r2SCAN+rVV10//rev-vdW-DF2 gives the gas–solid reaction WO2Cl2(g) + H2(g) -> W(s) + O2(g) + 2 HCl(g) (remark: this method missed its lab check, putting depositions too far uphill) an electronic contribution to the reaction energy of 5.52 eV, a reaction free energy at 200 °C with each gas at 1 bar of 4.87 eV, a reaction free energy at 300 °C with each gas at 1 bar of 4.74 eV and a reaction free energy at 400 °C with each gas at 1 bar of 4.61 eV. optB88-vdW//rev-vdW-DF2 gives the reaction Ni(iPr-amd)2(g) + AlI3(g) + 1/2 H2(g) → NiAl(s) + 2 CH3CH(CH3)NC(CH3)NC(CH3)CH3(g) + 3 HI(g) (iPr-amd: N,N'-diisopropylacetamidinate) (remark: this method missed its lab check, putting depositions too far uphill) an electronic contribution to the reaction energy of 2.52 eV, a reaction free energy at 200 °C with each gas at 1 bar of 0.10 eV, a reaction free energy at 300 °C with each gas at 1 bar of -0.32 eV and a reaction free energy at 400 °C with each gas at 1 bar of -0.74 eV. optB88-vdW//rev-vdW-DF2 gives the reaction Sc(Me-amd)Cp2(g) + 4 SiH2I2(g) → ScSi(s) + 3 SiI2(g) + 6 C2H2(g) + 2 HCN(g) + 13/2 H2(g) + 2 I(g) (Me-amd: N,N'-dimethylacetamidinate) (remark: this method missed its lab check, putting depositions too far uphill) an electronic contribution to the reaction energy of 26.03 eV, a reaction free energy at 200 °C with each gas at 1 bar of 14.75 eV, a reaction free energy at 300 °C with each gas at 1 bar of 12.70 eV and a reaction free energy at 400 °C with each gas at 1 bar of 10.64 eV. r2SCAN+rVV10//rev-vdW-DF2 predicts that the reaction 5 Mo(CO)6(g) + Si3H8(g) → Mo5Si3(s) + 30 CO(g) + 4 H2(g) (remark: this method missed its lab check, putting depositions too far uphill) has an electronic contribution to the reaction energy of 22.28 eV, a reaction free energy at 200 °C with each gas at 1 bar of 2.06 eV, a reaction free energy at 300 °C with each gas at 1 bar of -1.78 eV and a reaction free energy at 400 °C with each gas at 1 bar of -5.56 eV. r2SCAN+rVV10//rev-vdW-DF2 gives the reaction Ru(CH2CHCHCH2)(PhEt)(g) + 4 HCHO(g) → Ru(s) + 6 C2H2(g) + 4 CO(g) + 6 H2(g) (PhEt: ethylbenzene) (remark: this method missed its lab check, putting depositions too far uphill) an electronic contribution to the reaction energy of 16.69 eV, a reaction free energy at 200 °C with each gas at 1 bar of 7.37 eV, a reaction free energy at 300 °C with each gas at 1 bar of 5.77 eV and a reaction free energy at 400 °C with each gas at 1 bar of 4.15 eV. r2SCAN+rVV10//rev-vdW-DF2 predicts that the reaction TiF4(g) + 7/3 (CH3)2NNH2(g) → TiN(s) + 7/3 CH3NCH2(g) + 1/6 N2(g) + NH3(g) + 4 HF(g) (remark: this method missed its lab check, putting depositions too far uphill) has an electronic contribution to the reaction energy of 2.59 eV, a reaction free energy at 200 °C with each gas at 1 bar of -0.63 eV, a reaction free energy at 300 °C with each gas at 1 bar of -1.22 eV and a reaction free energy at 400 °C with each gas at 1 bar of -1.81 eV. r2SCAN+rVV10//rev-vdW-DF2 gives the reaction Ni(iPr-amd)2(g) + 5/2 [AlH(CH3)2]2(g) → NiAl3(s) + 2 Al(iPr-amd)(CH3)2(g) + CH3(g) + 5 CH4(g) (iPr-amd: N,N'-diisopropylacetamidinate) (remark: this method missed its lab check, putting depositions too far uphill) an electronic contribution to the reaction energy of -6.25 eV, a reaction free energy at 200 °C with each gas at 1 bar of -8.46 eV, a reaction free energy at 300 °C with each gas at 1 bar of -8.95 eV and a reaction free energy at 400 °C with each gas at 1 bar of -9.43 eV. optB88-vdW//rev-vdW-DF2 predicts that the reaction 8/3 CoAl(s) + Co(tmeda)Cl2(g) → 2 AlN(s) + 11/3 Co(s) + 2 C(s) + 1/3 [AlCl3]2(g) + 4 CH4(g) (tmeda: tetramethylethylenediamine) (remark: this method missed its lab check, putting depositions too far uphill) has an electronic contribution to the reaction energy of -7.35 eV, a reaction free energy at 200 °C with each gas at 1 bar of -9.86 eV, a reaction free energy at 300 °C with each gas at 1 bar of -10.29 eV and a reaction free energy at 400 °C with each gas at 1 bar of -10.71 eV. RPBE//rev-vdW-DF2 gives the reaction of Ti(CH3)Cl3(g) with 4 SiH2Cl2(g) to give TiSi2(s), 2 SiCl2(g), CH4(g) and 7 HCl(g) (remark: this method missed its lab check, putting depositions too far uphill) an electronic contribution to the reaction energy of 6.79 eV, a reaction free energy at 200 °C with each gas at 1 bar of 3.70 eV, a reaction free energy at 300 °C with each gas at 1 bar of 3.09 eV and a reaction free energy at 400 °C with each gas at 1 bar of 2.48 eV. optB88-vdW//rev-vdW-DF2 predicts that the reaction Cu(hfac)(cod)(g) + 3/2 Al(CH3)2Cl(g) + 7/3 H2(g) → CuAl(s) + 1/2 AlCl3(g) + cod(g) + 7/3 C2H2(g) + 2 CO(g) + 4/3 CH3(g) + 6 HF(g) (cod: 1,5-cyclooctadiene, hfac: hexafluoroacetylacetonate) (remark: this method missed its lab check, putting depositions too far uphill) has an electronic contribution to the reaction energy of 7.39 eV, a reaction free energy at 200 °C with each gas at 1 bar of 0.98 eV, a reaction free energy at 300 °C with each gas at 1 bar of -0.29 eV and a reaction free energy at 400 °C with each gas at 1 bar of -1.55 eV. optB88-vdW//rev-vdW-DF2 gives the reaction MoCp2Cl2(g) + 5 O2(g) → Mo(s) + Cl2(g) + 10 CO(g) + 5 H2(g) (remark: this method missed its lab check, putting depositions too far uphill) an electronic contribution to the reaction energy of -6.48 eV, a reaction free energy at 200 °C with each gas at 1 bar of -15.00 eV, a reaction free energy at 300 °C with each gas at 1 bar of -16.48 eV and a reaction free energy at 400 °C with each gas at 1 bar of -17.97 eV. optB88-vdW//rev-vdW-DF2 gives the reaction 5 Ti(N(CH3)2)2Cl2(g) + 13 SiH3CH3(g) → Ti5Si3(s) + 10 CH3NCH2(g) + 10 SiH3Cl(g) + 3 H2(g) + 13 CH4(g) (remark: this method missed its lab check, putting depositions too far uphill) an electronic contribution to the reaction energy of 14.50 eV, a reaction free energy at 200 °C with each gas at 1 bar of 2.66 eV, a reaction free energy at 300 °C with each gas at 1 bar of 0.44 eV and a reaction free energy at 400 °C with each gas at 1 bar of -1.77 eV. optB88-vdW//rev-vdW-DF2 gives the reaction 3 Rh(acac)3(g) + 4 SiH3CH3(g) → Rh3Si4(s) + 9 CH3CCH(g) + 4 CH2CO(g) + 14 CO(g) + 43/2 H2(g) (acac: acetylacetonate) (remark: this method missed its lab check, putting depositions too far uphill) an electronic contribution to the reaction energy of 40.50 eV, a reaction free energy at 200 °C with each gas at 1 bar of 5.78 eV, a reaction free energy at 300 °C with each gas at 1 bar of -0.29 eV and a reaction free energy at 400 °C with each gas at 1 bar of -6.37 eV. r2SCAN+rVV10//rev-vdW-DF2 predicts that the reaction Hf(CH3)2Cp2(g) + 1/2 Si2H6(g) → HfSi(s) + 2 CpH(g) + 1/2 C2H4(g) + 1/2 H2(g) + CH4(g) (remark: this method missed its lab check, putting depositions too far uphill) has an electronic contribution to the reaction energy of 0.62 eV, a reaction free energy at 200 °C with each gas at 1 bar of -0.91 eV, a reaction free energy at 300 °C with each gas at 1 bar of -1.23 eV and a reaction free energy at 400 °C with each gas at 1 bar of -1.54 eV. r2SCAN+rVV10//rev-vdW-DF2 gives the reaction CoCp2(g) + 2 SiH4(g) → CoSi2(s) + 5 C2H2(g) + 4 H2(g) (remark: this method missed its lab check, putting depositions too far uphill) an electronic contribution to the reaction energy of 9.13 eV, a reaction free energy at 200 °C with each gas at 1 bar of 4.49 eV, a reaction free energy at 300 °C with each gas at 1 bar of 3.63 eV and a reaction free energy at 400 °C with each gas at 1 bar of 2.75 eV. rev-vdW-DF2 predicts that the reaction Zr(N(CH3)2)4(g) + 2 SiH4(g) → ZrSi2(s) + 4 CH3NCH2(g) + 6 H2(g) (remark: this method missed its lab check, putting depositions too far uphill) has an electronic contribution to the reaction energy of 4.11 eV, a reaction free energy at 200 °C with each gas at 1 bar of -0.88 eV, a reaction free energy at 300 °C with each gas at 1 bar of -1.76 eV and a reaction free energy at 400 °C with each gas at 1 bar of -2.65 eV.